Simulation summary

Bi3WO7 [C2]
functional: r²SCAN+U
largest atomic moment: 0.38 μB
magnetisation: 0.00 T
lead of parallel spins over the best other order: -5 meV per magnetic atom

Y2MoFe3 [R-3m]
functional: r2SCAN meta-GGA
density: 7.00 g/cm³
energy above competing phases: 106 meV/atom
cohesive energy: 4.55 eV/atom
states at Fermi level: 0.90 per eV per atom

Fe3Co4Sb [P4/mmm]
functional: r2SCAN meta-GGA
net magnetic moment: 2.04 μB/atom

In3O4 [Cc], no spin
functional: r2SCAN meta-GGA
volume: 13.8 Å³/atom

LiAlB4C4 [P2_1/c]
functional: r2SCAN meta-GGA
density: 2.49 g/cm³
energy above competing phases: 38 meV/atom
cohesive energy: 6.23 eV/atom

PdTaBO6 [P2_1/c]
functional: r2SCAN meta-GGA
density: 6.72 g/cm³
energy above competing phases: 99 meV/atom
cohesive energy: 5.93 eV/atom

Mg2ZnO3 [R3m]
functional: r2SCAN meta-GGA
calculated band gap: 2.60 eV

Mo2O(PO4) [I41/amd]
functional: r²SCAN+U
net magnetic moment: 0.00 μB/atom

Al2Si [Pmma], no spin
functional: r2SCAN meta-GGA
formation energy: 0.06 eV/atom

CaSe [P63/mmc]
functional: diffusion Monte Carlo on cohesion (with LDA's fixed nodes)
cohesive energy by diffusion Monte Carlo: 4.51 eV per atom
experiment: CaSe (Fm-3m): cohesive energy 776 kJ/mol (heats of formation)

TiMo2Si [P42/mmc], (212) surface
functional: r2SCAN meta-GGA
surface energy: 2.66 J/m2

CrSeBr (chromium selenide bromide) [Pmmn], (001) face
functional: r²SCAN+rVV10
ionization energy: 6.27 eV

Co6Ga [R-3]
functional: r2SCAN meta-GGA
bulk modulus: 191 GPa

NbMnAs [Pnma]
functional: r2SCAN meta-GGA
formation energy: -0.53 eV/atom

LaGa3O6 [I41/acd]
functional: r2SCAN meta-GGA
calculated least direct gap: 2.94 eV

NiPtS2 [Pmna]
functional: derived from DFT (r²SCAN)
band gap of the r2SCAN run from which G0W0 starts: 0.15 eV